{"formula": "uncovered (0001) face of ruthenium", "case": "surface Ru atom (bonded to H and 9 Ru; level with the adsorbate-free surface's top heavy atom; one of 4 alike) beside reacted Si2H6 (split into H2Si2 (on Ru) and 4 × H (on Ru)), at a coverage of 0.99/nm²", "xc": "r2SCAN+rVV10", "remark": "other products may be lower", "bond length Ru-H [Å]": 1.90, "shortest bond length Ru-Ru [Å]": 2.57, "longest bond length Ru-Ru [Å]": 2.75}